Calculated properties

Bi substituting for Mn in Sr2MnTe2F2 in P-4m2 (1 in 4) was studied in HSE06, where its substitution energy equals 2.91 eV.
Within r²SCAN, a Ti-for-vanadium substitution in GaVO4 in Cmcm (1-in-6 replacement) is found to have a substitution energy of 1.24 eV.
Within r²SCAN, a Sc-for-Hf substitution in HfGeO4 in P4/nbm (1-in-8 replacement) is found to have a substitution energy of 2.77 eV.
Within LDA, an O-for-N substitution in Mo3Zn2N in P4132 (1-in-4 replacement) (remark: doubtful: it includes the strain energy of another functional's geometry) is found to have a substitution energy of -0.12 eV.